crystal; space group; system; theory; result
cubic cobalt disilicide (CoSi₂); Fm3̄m; point defect Ca_Co; r²SCAN; "Bader charge of Ca 1.17 e; magnetic moment of Ca 0 μB; relaxation volume 26.5 Å³; shortest Ca-Si distance 2.76 Å"
alpha-Al2O3; R-3c; Ca on Al's site next to Y on Al's site, charge -1, atom: Ca with 6 O at 2.06 to 2.34 Å, part of the defect; r²SCAN; Bader charge of Ca (ground state) 1.49 e
trigonal Al₃Ni₂; P3̄m1; point defect Ca_Ni; r²SCAN; "Bader charge of Ca 1.09 e; magnetic moment of Ca 0 μB; relaxation volume 22.3 Å³; shortest Ca-Al distance 2.55 Å; shortest Ca-Ni distance 2.89 Å"